gaseous GeH3(SH)⁻, doublet, anion of: (sulfanyl)germane by ωB97X-D3(BJ) (remark: the ion is at best metastable) -> maximum Hirshfeld spin population (α − β) of one monoatomic hydrogen ligand on the central germanium 0.13, Hirshfeld spin population on the sulfanyl ligand 0.32